CH2CHCHCCH2 surface species on NiSi(010) with Ni and Si in the outermost layer (axis lengths b < a < c) | r2SCAN+rVV10//rev-vdW-DF2 (remark: the same calculation in rev-vdW-DF2 missed its lab check) | E_ads (negative if bound): -3.94 eV | formation energy ΔEf with respect to gaseous CH4 and H2: 4.07 eV
gas-phase dissociative electron attachment e⁻ + C6H5I → C6H4I⁻ (SMILES Ic1[c]cccc1) + H, parent molecule: iodobenzene | ωB97M-V//ωB97X-D3(BJ) (remark: not checked against measurements) | reaction threshold energy from thermochemistry at 0 K: 3.00 eV
O2(ads) on Rh(111) with an initial acetylacetonate coverage of 1.3 per nm², 1.57 nm² cell, acac: acetylacetonate | rev-vdW-DF2 | net charge of the adsorbed species by Bader analysis: -0.78 e | adsorption-induced work function change: 0.13 eV | harmonic ν_max of the adsorbate: 675 1/cm
intermetallic TiAl (P4/mmm, #123), unsupported (001) film with a thickness of 3.05 nm, made, orientation relative to the four-atom cell axes, 15 atomic planes with aluminum as the outermost plane on each side | r2SCAN (remark: not checked against measurements) | formation energy per atom relative to the bulk compound at 0 K (chemical potential of excess atoms taken from aluminum metal): 0.089 eV/atom | surface energy per nominal area at 0 K (excess atoms referenced to Al metal): 1.36 J m-2
clean W(110) surface, reaction SiMe(NMe2)3 → C7H20N3Si* + H* (by C-H scission; SiMe(NMe2)3 = tris(dimethylamino)(methyl)silane), in-plane cell area 1.13 nm², pressure of the gas 10 Pa | transition-state theory on optB88-vdW//r2SCAN+rVV10 (remark: r2SCAN+rVV10 missed its lab check on sticking probabilities; a lower path may exist; assumes that the H is carried off; with estimated vibrations) | log10 of the net turnover frequency in s⁻¹ at 150 °C, neglecting competing reactions: 4.3 | log10 of the net turnover frequency in s⁻¹ at 250 °C, neglecting competing reactions: 4.2 | log10 of the net turnover frequency in s⁻¹ at 350 °C, neglecting competing reactions: 3.8 | log10 of the net turnover frequency in s⁻¹ at 450 °C, neglecting competing reactions: 2.7
N_O in amorphous In-Zn oxide (In:Zn = 5:1) | r2SCAN (remark: a learned potential made the glass; not checked against measurements, and a related check on crystals missed; a single hole may be bound too weakly) | standard deviation over sites of the effective correlation energy U: 0.43 eV
bare Cu(111), tetrakis(dimethylamido)hafnium adsorbed on a full inhibitor layer of (dimethylamino)dimethyl(octyl)silane (bound by SiMe2(nOct)(NMe2) → SiC12H28N* + ½ H2; 1.3 per nm²), less one molecule per cell,, 1.48 nm² cell | rev-vdW-DF2//r2SCAN+rVV10 (remark: not checked against measurements) | molecular adsorption energy, E(surface + molecule) − E(surface) − E(molecule): -1.20 eV
(111)-oriented TiN with O on every N site of the next growth layer and H attached to one of every three such O atoms, N atom (in NH3, which has no bond to the surface; bonded to 3 H; accepting an H bond from O) of reacted NH2 (turned into NH3 (with H from the slab, with no bond to the surface)), adsorbed at an areal density of 1.08/nm² | r2SCAN ΔSCF on r2SCAN+rVV10 geometries (remark: its lab check passed, but had no case like this; an idealized termination; other products may be lower) | initial-state term of ΔEB(N 1s) relative to the substrate line: 0.58 eV